DFT results

r2SCAN molecular dynamics gives one impact of a neutral 50 eV Ar atom on α-quartz SiO2(0001) with 9.7 geminal silanols per nm², after adding 2.8 HCl per nm² (incident along the normal, on a line that passes 1.88 Å from Cl 2.1 Å above the top and 0.48 Å from H 0.6 Å above the top, slab at 0 K) (remark: the slab is thin for this impact; one trajectory, not a mean) a max. Ar depth relative to the highest host atom (positive below, negative above) of 1.42 Å.